DFT results

Ga1 In1 S1 Se1 in No. 186, freestanding sheet, 1 layer
functional: HSE06@PBE
remark: doubtful
electron affinity: 3.63 eV